Ir$_{3}$Y$_{2}$Zn in #166, Rh$_\text{Ir}$, substituted fraction x = 1/12; DFT (LDA); density of electronic states g(E) within roughly 0.4 eV on either side of the Fermi level 0.715 states/eV per atom
AuBi in #194, (10$\bar{1}$0) surface plane, 15.9 Å thick film; DFT-HSE06; computed band gap 0.00 eV
Cd$_{3}$Zr in #221, neutral C$_\text{i}$, 32-atom supercell; DFT-r2SCAN; density of electronic states g(E) within roughly 0.4 eV on either side of the Fermi level 0.611 states/eV per atom
SrLaAgIn, (110) film, about 8 Å thick, with Zn for the outermost In; DFT-r2SCAN; density of electronic states g(E) within roughly 0.2 eV on either side of the Fermi level 0.835 states/eV per atom
CoCu$_{7}$ in #139, neutral V$_\text{Cu}$ (site 1 of 3), 32-atom cell, Cu-rich growth conditions; DFT-r2SCAN; formation energy 1.37 eV
GaLa$_{2}$Ni$_{2}$ in #127, (100) surface plane, 7.2 Å thick film; DFT-HSE06; work function 2.51 eV
InSe2 in C2/m, sheet, 3 layers; HSE06+D3; E$_{vac}$ − E$_{CBM}$ 4.95 eV
MoSiTa in #46, (010) surface plane, 9.0 Å thick film; HISS (remark: doubtful: it includes the strain energy of another functional's geometry); surface energy 3.49 J/m2
Ga$_{2}$MoTi$_{3}$ in #123, (110) surface plane, 11.3 Å thick film; HSEsol; computed band gap 0.00 eV
CoMoNi$_{2}$ in #63, (001) surface plane, 8.3 Å thick film; DFT-PBEsol; work function 5.21 eV
titanium trisulphide (TiS$_{3}$), two-dimensional crystal; rev-vdW-DF2; E$_{vac}$ − E$_{VBM}$ 5.51 eV
Ni2CuAl4 in C2/m, Pd substituting for Ni (site 2 of 2), 25% Pd; optPBE-vdW; density of electronic states g(E) within roughly 0.4 eV on either side of the Fermi level 0.317 states/eV per atom
GaIn$_{5}$Se$_{5}$Te, neutral Te$_\text{Se}$ (site 2 of 5) in a sheet, 36-atom supercell; DFT-PBEsol; E$_{vac}$ − E$_{CBM}$ 4.20 eV
NbSnTa in #107; r2SCAN+SOC; density of electronic states g(E) within roughly 0.2 eV on either side of the Fermi level 0.414 states/eV per atom; average electron speed at the Fermi level 4.697 10⁵ m/s
CuIrS$_{2}$ in #12, (100) surface plane, 11.7 Å thick film; DFT-r2SCAN; E$_{vac}$ − E$_{VBM}$ 4.25 eV
BaCo$_{2}$S$_{3}$ in #63, Cl$_\text{S}$ (4-fold site), substituted fraction x = 1/12; DFT-PBEsol (remark: doubtful); density of electronic states g(E) within roughly 0.4 eV on either side of the Fermi level 0.767 states/eV per atom; spin polarisation of the electronic states near the Fermi level -1.29 %; total spin moment per cell 9.425 μ_B